Simulation summary

Crystal; Symmetry; System; Functional; Remark; Result
PbZrO4 (110) surface; I4_1/a, No. 88; 7.4-Å-thick slab; GGA-PBEsol; -; E_surf 1.0 J m⁻²
Ba3NaSbO6; R-3c, No. 167; neutral Sb vacancy (VSb), cell size N_atoms = 44; PBEsol+SOC; -; "total spin magnetic moment of the cell 4.985 μ_B; highest spin magnetic moment among all atomic sites 0.572 μ_B; largest orbital moment magnitude on any atom 0.002 μ_B"
Sn3TiS8; P2/m, No. 10; 2D sheet, 1L nanosheet; rev-vdW-DF2; -; harmonic mean of the directional hole effective masses 0.319 mₑ
Pt5MgP; P4/mmm, No. 123; substitutional C on the P site (CP), 1 out of 4; LDA; -; DOS within ~0.4 eV of EF 0.484 states/eV per atom
GaNa5Ge2; P2_1/m, No. 11; neutral Ge vacancy (VGe) (7-fold site), 32-site supercell, all Δμ = 0 relative to the elemental phases; LDA; doubtful: it includes the strain energy of another functional's geometry; formation enthalpy 1.3 eV
stannite-type ZnCu2GeTe4; -; substitutional Ti on the Zn site (TiZn), 1 out of 4; GGA-PBEsol; doubtful: the moment doesn't fit the electron count, so bands are partly filled on this k-mesh; "total spin magnetic moment of the cell 0.512 μ_B; highest spin magnetic moment among all atomic sites 0.313 μ_B"
BiCu2AgF8; I422, No. 97; neutral Ag on the Cu site (AgCu), 24-site supercell, all Δμ = 0 relative to the elemental phases; GGA-PBEsol; -; formation enthalpy 1.2 eV
Ni2PtFe3 (100) surface; Pmma, No. 51; 7.3-Å-thick slab; BEEF-vdW; -; "DOS within ~0.2 eV of EF 0.969 states/eV per atom; degree of spin polarisation around EF -69.32 %; highest spin magnetic moment among all atomic sites 3.029 μ_B"
Sr3As2; P-3m1, No. 164; substitutional C on the As site (CAs), 1 out of 12; B3PW91; doubtful; calculated largest gap near EF 1.564 eV
Pt3Fe2 (010) surface; Fdd2, No. 43; 12.9-Å-thick slab; MS-PBEl; -; calculated bandgap 0.0 eV
AgPt3Sr2Ge4; C222, No. 21; substitutional Al on the Ge site (AlGe) (site 3 of 3), 1 out of 12; GGA-PBEsol; -; DOS within ~0.4 eV of EF 0.458 states/eV per atom
IrNi2; I4/mmm; (001) surface, 20.6 Å film; HSE12; -; work function φ 4.7 eV
2H-AlCuO2; P6_3/mmc, No. 194; substitutional Na on the Cu site (NaCu), with 5.56% sodium; HSE06; -; "lattice parameter a 2.858 Å; unit-cell parameter c 11.33 Å; mean dopant–neighbour distance over the 2 closest atoms 2.019 Å; change in average atomic volume 0.595 %"
Y5AgIn4; P4/mmm; (110) surface, 10.0 Å film; r2SCAN+SOC; -; calculated bandgap 0.0 eV
ordered Sr0.5Ca0.5CrO4; I-4m2, No. 119; neutral F at an interstitial site (F_{i}), cell size N_atoms = 36; HSE06; -; largest atomic shift in the host crystal 0.780 Å
ordered Hg0.25Zn0.75S0.25Se0.75; P1, No. 1; neutral interstitial Se (Se_{i}), 32-site supercell, all Δμ = 0 relative to the elemental phases; SevenNet-l3i5 (machine-learned potential); -; formation enthalpy 1.6 eV